Computed values

Calculations on SiGe (space group F-43m) doped with 7.3×10²⁰ cm⁻³ Mn occupying 3.12% of the Ge sublattice (ordered alloy, periodically repeated neutral dopants, lattice constants fixed at the undoped r2SCAN values, no SOC) with HSE06 on r2SCAN geometries (remark: not checked against measurements; the valence band edge is ill-defined) yield a shift due to doping of the lowest-energy majority-spin level arising from the splitting of the valence band maximum (VBM) of -0.410 eV, a spectral weight of the lowest majority-spin VBM-derived level of 47 %, a ΔE on doping, 2nd-lowest split VBM level (majority spin) of 0.716 eV and a share of the valence-band-edge spectral weight in its second-lowest split component (majority spin) of 50 %.
With r2SCAN ΔSCF on r2SCAN+rVV10 geometries, we obtain for a C atom (bonded to H, C and N; one of 2 alike) of intact adsorbed 1,3-dimethylimidazol-2-ylidene on ZrO2(-111) (monoclinic, hydroxylated, bridging OH at 4.5 nm⁻²) (coverage = 0.75/nm2) (remark: not checked against measurements; a bond of the surface opens) a core-level C 1s binding-energy shift (relative to C bonded to H, C and N in gaseous IMe) of -0.01 eV, an initial-state part of the C 1s shift (relative to C bonded to H, C and N in gaseous IMe) of 0.99 eV and a final-state (screening) part of the C 1s shift (relative to C bonded to H, C and N in gaseous IMe) of -1.00 eV.
With HSE06, we obtain for substitutional N on the O site near the Si3N4 surface covered with SiO2 (2-coordinated site (all Si) in amorphous SiO2, 5.2 Å away from interface 2) (remark: one site in one model; this method missed its lab check) an isotropic 14N hyperfine parameter at the most spin-polarized atom in charge state 0 of 24.1 MHz.
With binary-encounter-Bethe (BEB) theory on Hartree-Fock orbitals with an ωB97M-V threshold, we obtain for gaseous FeBr2(CO)4 (name: dibromotetracarbonyliron) (remark: not checked against measurements) a ⟨σ_ion v⟩ for Maxwellian electrons at kT_e = 2 eV of 5.7e-16 m³/s, a ⟨σ_ion v⟩ for Maxwellian electrons at kT_e = 3 eV of 4.4e-15 m³/s, a ⟨σ_ion v⟩ for Maxwellian electrons at kT_e = 5 eV of 2.7e-14 m³/s and a ⟨σ_ion v⟩ for Maxwellian electrons at kT_e = 10 eV of 1.4e-13 m³/s.
With r2SCAN, we obtain for an O atom (bonded to 1 In, 2 Ga and 1 Zn; 3.99 Å from the defect) at interstitial H (charge +1; as a hydroxyl; nearest metals In at 2.4 Å, In at 2.4 Å, Ga at 2.4 Å, Zn at 2.6 Å and Zn at 3.2 Å) in amorphous In-Ga-Zn oxide (In:Ga:Zn = 3:1:2) (remark: not checked against measurements; a learned potential made the glass; without the cell's charged background, about 0.2 eV higher per unit of positive charge; with the core hole its sign may differ) an initial-state contribution to the O 1s binding energy shift from the average over O atoms in the defect-free film of 0.17 eV and an initial-state O 1s core-level shift (CLS) from the same atom's binding energy in the pristine structure of 0.14 eV.
Calculations on an O atom (bonded to 4 In at 2.15 to 2.22 Å) in amorphous indium zinc oxide with an atomic In:Zn ratio of 5:1 (quenched structure 5, no defects) with r2SCAN with semicore states (remark: such values missed their lab check; a learned potential made the glass) yield a NQCC C_Q for ¹⁷O of -2.73 MHz.
With harmonic transition-state theory on RPBE//rev-vdW-DF2, we obtain for the surface step WCl6* + Si* → WCl5* + SiCl* on the Si-terminated tetragonal WSi2(112) surface carrying 14.5 preadsorbed Si per nm² (lateral cell area: 1.24 nm²) (remark: the surface itself rearranges; the layer rearranges into a lower form than its reference; the search may have missed a lower arrangement of the layer) a log10 kb (s⁻¹ per site, unit coverages) at 300 °C of -5.0.
Calculations on the gas-phase dissociative electron attachment e⁻ + Cu(Me-amd)2 → Cu(Me-amd) + Me-amd⁻ (Me-amd: N,N'-dimethylacetamidinato) with B2GP-PLYP-D3(BJ)//ωB97X-D3(BJ) (remark: not checked against measurements) yield a 0 K thermochemical threshold energy of 0.66 eV.
With HSE06 (relaxed in HSE06), we obtain for one Cl atom replacing one O atom in amorphous In-Ga oxide (In:Ga atomic ratio 1:5) (remark: a learned potential made the glass; not checked against measurements; the sites that gave a value needn't be typical) a standard deviation over sites of the reaction energy for filling the O vacancy from ½Cl2 (charge +2 when empty, +1 when filled, Fermi level at the CBM) of 0.71 eV.
With rev-vdW-DF2, we obtain for the band of the Si-O stretch of OH bonded to Si (mixed with the bend of OH bonded to Si; the lower in wavenumber of 2 such; one mode per cell) at the reacting site after the step O-MoCl4* + BEt3 → O-MoEtCl3* + BEt2Cl (earlier: MoCl5 binds at O-H and loses Cl as HCl) on low-cristobalite SiO2(101) (single-silanol coverage: 4.9 nm⁻²) (A_cell = 1.6 nm²) (remark: the product may have lower forms) a mean bond length ⟨r⟩ of the stretching bonds of 1.641 Å.
Calculations on a surface O atom (bonded to Si; accepting 3 H bonds from N; level with the adsorbate-free surface's top heavy atom) beside reacted Ta(NMe2)5 (turned into C10H31N5Ta (with H from the slab, with no bond to the surface)) on β-Si3N4(0001) termination carrying 6.0 OH + 6.0 NH per nm² (coverage = 0.67/nm2) with r2SCAN ΔSCF on r2SCAN+rVV10 geometries (remark: its lab check passed, but had no case like this; the surface is metastable, as it has a lower form; other products may be lower) yield a binding energy Eb of the oxygen 1s level with respect to the vacuum level of the surface without adsorbates (calibrated to one measured line) of 534.99 eV.
With rev-vdW-DF2 on r2SCAN+rVV10 geometries, we obtain for one N atom on free-standing monolayer h-BN with a four-atom hole (one B and its three neighbours) (remark: r2SCAN+rVV10 missed the one such barrier measured; bonds of the sheet break open; changing places with one of the sheet's atoms may be far easier; partly strain, at r2SCAN+rVV10's lattice constant) a ΔE from the free atom to the saddle point for through-sheet diffusion of -6.37 eV, a saddle-point energy for passage through the sheet, referenced to ½ N2 of -1.26 eV and a penetration TS energy referenced to an adatom on the defect-free sheet of -5.86 eV.
With rev-vdW-DF2//r2SCAN+rVV10, we obtain for the etch step (*Ge)2(*GeH)GeCl + HCl(g) → (*Ge)(*GeH)GeCl2 + *GeH (HCl breaking the Ge-Ge back bond) on (2×1) Ge(100) with one hydrogen atom chemisorbed on each atom of the surface dimers (1.28 nm² slab model) (remark: r2SCAN+rVV10 missed its lab check on barriers) an activation barrier relative to the adsorbed reactants of 1.42 eV, a transition-state energy relative to the separated reactants of 1.11 eV, a backward barrier of 0.98 eV and a largest energy rise from any state to a later one on the reaction profile (overall barrier) of 1.42 eV.
With PBEsol, we obtain for amorphous-phase Ru30Si45N25 (quenched from the melt) (remark: a learned potential made the glass) a characteristic distance from N to its nearest N neighbour of 2.68 Å, a representative nearest-Ru distance for N atoms of 2.40 Å, a representative nearest-Si distance for N atoms of 1.74 Å, a characteristic distance from Ru to its nearest Ru neighbour of 2.76 Å, a representative nearest-Si distance for Ru atoms of 2.33 Å and a characteristic distance from Si to its nearest Si neighbour of 2.58 Å.
With LDA, we obtain for perovskite-type SrZrO3 in which tin replaces 4 of the zirconium atoms in 8 formula units (single quasirandom supercell, fully relaxed at zero pressure, P-1 phase, pseudocubic lattice parameters a ≤ b ≤ c) (remark: the same calculation in PBEsol on the r2SCAN+rVV10 structure missed its lab check) an ε∞ along a of 4.42, a relative permittivity at optical frequencies for E ∥ b of 4.45 and an ε∞ along c of 4.45.
With r2SCAN+rVV10, we obtain for the reaction Sn-O + HBr → Sn-Br + H-O of one molecule with one Sn-O bond in SnO2 in the amorphous state (one scissile bond of 2.23 Å selected for a low-lying transition state, with 6 O around the target Sn and 3 Sn around the leaving O, whose other bonds are at 99° and 147° to it) (remark: this method missed its lab check on reaction energies; a learned potential made the glass; other bonds change too; the search is unsure in glasses with a metal; the molecule splits at another bond first; the energy may include a settling of the glass) a product-state energy with the free molecule plus empty glass as the zero of energy (negative = more stable) of 0.56 eV.
Calculations on an O atom (bonded to 1 Ga and 2 Zn; 3.94 Å from the defect) at an O vacancy holding one H (charge +1; as H on metal; the missing O was bonded to 2 Ga and 1 Zn; nearest metals Ga at 1.9 Å, Ga at 1.9 Å, Zn at 2.3 Å, Zn at 3.6 Å and Zn at 3.7 Å) in amorphous oxide with a metal composition of In:Ga:Zn = 1:4:1 with LAK on r2SCAN geometries (remark: such values missed their lab check; a learned potential made the glass) yield a NQCC C_Q for ¹⁷O of 2.86 MHz.
Calculations on an ordered monolayer of the alcohol C4H10O (R-OH → RO* + ½ H2, R = butyl) on bare Cu(100) (4.51 molecules per nm², 2 per cell) with optB88-vdW on rev-vdW-DF2 geometries (remark: not checked against measurements) yield a grafting energy per molecule from the vapour onto the ungrafted surface (favourable when negative) of -0.89 eV.
With PBEsol, we obtain for the band of the antisymmetric deformation of CH3 bonded to C (2 modes per cell) at the reacting site before the step O-H* + O-ZnEt* → (O)2Zn* + C2H6 (earlier: ZnEt2 binds at O-H and loses Et as C2H6) on amorphous InGaZnO4 surface model (OH coverage = 6.9 nm⁻²) (A_cell = 1.2 nm²) (remark: not checked against measurements; one small patch, and a learned potential made the glass; rough, from few k-points) an infrared band strength per cell, summed over the two in-plane axes of 8.0 km/mol.
With rev-vdW-DF2, we obtain for a SiH2CH3 adsorbate on Si-terminated TaSi2(10-12) bearing 9.2 Cl atoms nm⁻² (lateral cell area: 1.53 nm²) (remark: the surface itself rearranges; the layer rearranges into a higher form than its reference, and a lower one may exist; an adsorbed state may be short-lived; the layer has a lower arrangement that the search missed; may include a further rebuilding of the surface; the layer is metastable) a d_min(Si_ads-Si_surf) of 2.38 Å, a C-H bond length of the adsorbed species of 1.10 Å, a C-Si bond length of the adsorbed species of 1.87 Å and a Si-H bond length of the adsorbed species of 1.49 Å.
Calculations on a Zn atom (neighbours O at 1.90, 1.92, 1.96 and 2.38 Å; nearest metal Zn at 2.58 Å; 2.24 Å from the defect) at an O vacancy (charge +2; the missing O was bonded to 4 Zn; nearest metals Zn at 1.6 Å, Zn at 1.9 Å, Zn at 2.2 Å, Zn at 2.5 Å and Zn at 3.1 Å) in amorphous gallium zinc oxide with an atomic Ga:Zn ratio of 1:5 with HSE06 ΔSCF on r2SCAN geometries (remark: not checked against measurements; a learned potential made the glass; includes a lasting rearrangement of the glass; without the cell's charged background, about 0.2 eV higher per unit of positive charge) yield a zinc 2p core-level binding energy minus its mean value in the film without defects of 0.62 eV.
With binary-encounter-Bethe (BEB) theory on G0W0 levels//ωB97X-D3(BJ), we obtain for gaseous V(SH) (name: (sulfanyl)vanadium) (remark: not checked against measurements) a total electron-impact ionization cross section Q_ion(8 eV) of 0.115 Å², a total electron-impact ionization cross section Q_ion(10 eV) of 0.833 Å², a total electron-impact ionization cross section Q_ion(12 eV) of 2.02 Å², a total electron-impact ionization cross section Q_ion(15 eV) of 3.71 Å², a total electron-impact ionization cross section Q_ion(20 eV) of 5.85 Å² and a total electron-impact ionization cross section Q_ion(30 eV) of 8.32 Å².
Calculations on the elementary step RhH(CO)4* → RhH(CO)3* + CO* on Rh(111) at an H precoverage of 9.9 nm⁻² (lateral cell area: 1.01 nm²) with harmonic transition-state theory on rev-vdW-DF2 (remark: this method missed its lab check on clean surfaces' barriers; may be too fast, as any rise to the separated fragments isn't counted) yield a log10 of the reactive sticking coefficient at 300 °C, neglecting site blocking by the layer of 0.0.
Calculations on an O atom (bonded to 1 Ga and 2 Zn; 3.13 Å from the defect) at interstitial H (charge -1; as H on metal; nearest metals Ga at 1.6 Å, Zn at 2.2 Å, Ga at 2.5 Å, Zn at 2.9 Å and Zn at 3.0 Å) in amorphous gallium zinc oxide with an atomic Ga:Zn ratio of 1:1 with r2SCAN (remark: not checked against measurements; a learned potential made the glass; usually not the lowest form at this charge; without the cell's charged background, about 0.2 eV higher per unit of positive charge; with the core hole its sign may differ) yield an initial-state contribution to the O 1s binding energy shift from the average over O atoms in the defect-free film of -0.52 eV and an initial-state O 1s core-level shift (CLS) from the same atom's binding energy in the pristine structure of -0.06 eV.
Calculations on In on Ga's site next to interstitial N in wurtzite GaN in P63mc (net spin 1 μB at charge 0 and 0 μB at charge -1) with HSE06 (remark: the pair isn't bound at some charges; such values missed their lab check) yield a full width at half maximum of the emission band at 0 K for hole capture at charge -1 of 0.44 eV.
With HSE06, we obtain for substitutional Ag on the As site (AgAs) in α-As2Se3 (site 4e (3 × Se, mean bond length 2.42 Å)) (remark: less sure for a partly filled d or f shell) an E(0/2+) - E_VBM of 0.56 eV, an E_CBM - E(0/2+) of 1.48 eV, an E(2-/0) - E_VBM of 1.28 eV and an E_CBM - E(2-/0) of 0.76 eV.
With optB88-vdW//rev-vdW-DF2, we obtain for the reaction Al(C2H5)Cl* → Al(C2H5)* + Cl* on Al-terminated D023-ZrAl3(110) (remark: this method puts whole depositions too far uphill) a reaction energy relative to isolated adsorbed species, without coadsorbate interactions of -0.02 eV.
With r2SCAN+rVV10, we obtain for BCl3 adsorbed on bare tetragonal SrTiO3(001), SrO-ended (coverage 0.83 per nm², intact) (remark: the real surface's reconstruction is left out) a net atoms-in-molecules (Bader) charge on the adsorbate of -0.10 e and an E_vac(after adsorption) − E_vac(before adsorption) of 1.60 eV.
With r2SCAN-D4//ωB97X-D3(BJ), we obtain for the gas-phase oxidative addition Mo(CH2CHCHCH2)2 + CH4 → MoH(CH2CHCHCH2)2(CH3) (remark: the same calculation in ωB97M-V missed its lab check on activation energies; one step's saddle wasn't found in DFT) a ΔHTS (298 K, singlet, step 2 of 2, vs. separated reactants) of 10.9 kJ mol⁻¹.
Calculations on B on C's site next to Mg on Si's site in 4H-SiC in P63mc (on the quasi-cubic site of C and the quasi-cubic site of Si, net spin 1 μB at charge +2 and 2 μB at charge +1) with HISS + one-dimensional multiphonon theory with HSE06 coupling (remark: it has rearranged away from the named sites; one charge is never the lowest (negative U); the same atoms are lower as another defect; from an extrapolated curve; other routes probably dominate; such values missed their lab check badly, and real capture can be far faster) yield a direct NMP electron capture cross section, 300 K, charge state +2 of 4.7e-22 cm² and a direct MPE hole capture cross section at 300 K (initial charge +1) of 2.7e-24 cm².
Calculations on the aqueous oxidation of the Ge-H bond of GeH2(GeH3)-H (a germanium cluster model) by H2O2 with HF (extra explicit H2O: 3, etchant: 1 M and preassociated, oxidation: single-step) with ωB97M-V/SMD//B3LYP-D4 (remark: this method missed its lab check; B3LYP-D4 and ωB97M-V disagree, so the saddle may be misplaced; probably too high, as this functional overestimates saddles with a long O-O bond; ωB97M-V's barriers for Ge and SiGe are far above those from measured etch rates) yield an overall free-energy barrier ΔG‡ (25 °C, largest climb from the reactants or any earlier minimum) of 152.0 kJ mol⁻¹ and a common logarithm of the transition-state theory (TST) rate per bond per second with 1 molar pre-associated etchant at 25 °C of -13.8.
With rev-vdW-DF2, we obtain for the reaction HN(CH3)2* → N(CH3)2* + H* on Mo/Si-terminated tetragonal MoSi2(110) (remark: not checked against measurements) a reaction energy relative to isolated adsorbed species, without coadsorbate interactions of 0.32 eV.